DFT results

a free-standing (110) film of 8 cation layers cut from polar orthorhombic (Pca21) Hf0.5Zr0.5O2, polar axis c, Hf and Zr in alternate planes, with 3 H2O taken up on each face per 37 Å² cell by r2SCAN+rVV10 (remark: not checked against measurements) → surface stress along the cell's 5.06 Å edge (positive if tensile) -0.62 N/m, surface stress perpendicular to the cell's 5.06 Å edge (positive if tensile) -0.64 N/m, magnitude of the shear surface stress along the cell's 5.06 Å edge 0.00 N/m